We ran r2SCAN on trigonal Pt$_3$TeS$_2$Se$_3$ (space group P3m1) (remark: doubtful) and found that its mean density of states in a window of roughly ±0.4 eV centred on E$_F$ is 0.211 states/eV per atom.